First-principles data

Within transition-state theory on rev-vdW-DF2//r2SCAN+rVV10, the reaction Ru(EtCp)* + H2 → RuH* + EtCpH on methylated amorphous SiO2 (a model of SiOCH), with 2.8 Si-CH3 and 1.4 OH per nm², carrying the product of O-H* + Ru(EtCp)(dmpd) → O-Ru(EtCp)* + Hdmpd (1.45 nm² cell, gas at 10 Pa) (remark: not checked against measurements; a structure isn't fully relaxed; from a constrained structure, not a true saddle; one patch of a glass that a learned potential made; the precursor's own reaction is doubtful; the slab may have a lower form; with estimated vibrations) is found to have a log10 of the site-normalised net rate (s⁻¹) at 150 °C, parallel reactions not considered of -37.6, a log10 of the site-normalised net rate (s⁻¹) at 250 °C, parallel reactions not considered of -28.9, a log10 of the site-normalised net rate (s⁻¹) at 350 °C, parallel reactions not considered of -23.1 and a log10 of the site-normalised net rate (s⁻¹) at 450 °C, parallel reactions not considered of -18.9.
Within transition-state theory on rev-vdW-DF2//r2SCAN+rVV10, the reaction [CH3O3S]* + HfCl4 → Cl* + [CH3O3S]HfCl3 at a full inhibitor layer of methanesulfonic acid (bound by MeSO3H + NH2* → CH3SO3* + NH3; 3.4 per nm²), less one molecule per cell, on amorphous Si3N4 with 4.3 NH2 and 4.3 NH per nm² (1.16 nm² cell, gas at 10 Pa) (remark: not checked against measurements; its edge-sharing tetrahedra may be unusually reactive; one patch of a glass that a learned potential made; the slab has a lower form; with estimated vibrations) is found to have a log10 of the site-normalised net rate (s⁻¹) at 150 °C, parallel reactions not considered of -13.5, a log10 of the site-normalised net rate (s⁻¹) at 250 °C, parallel reactions not considered of -11.1 and a log10 of the site-normalised net rate (s⁻¹) at 350 °C, parallel reactions not considered of -9.5.